At the GGA-PBEsol level, Ti2TaRh3 (P4/mmm) shows a resistivity times mean free path, ρλ (along c) of 7.584 10⁻¹⁶ Ω m². According to r²SCAN, Ti3Ru2Au (P4/mmm) has a resistivity times mean free path, ρλ (along c) of 15.40 10⁻¹⁶ Ω m². At the GGA-PBEsol level, Sr2Zn (I4/mmm) shows a resistivity times mean free path, ρλ (along c) of 21.85 10⁻¹⁶ Ω m², a Poisson's ratio (Hill average) of 0.203, a longitudinal speed of sound in a polycrystal of 3.271 km/s, a transverse speed of sound in a polycrystal of 1.996 km/s and an elastic Debye temperature of 200.1 K. According to r²SCAN, Ti2W2GeSi (P4mm) has a resistivity times mean free path, ρλ (along c) of 19.88 10⁻¹⁶ Ω m².